PET-OMat-S (machine-learned potential) gives Ni3Cu3Al2 [P-4m2] a min. optical phonon freq. at Γ (imag. as negative) of 145.3 cm-1.
PET-OMAD-S (machine-learned potential) predicts that LuLa4Sc3Si4 [C2/m] has a min. optical phonon freq. at Γ (imag. as negative) of -48.86 cm-1.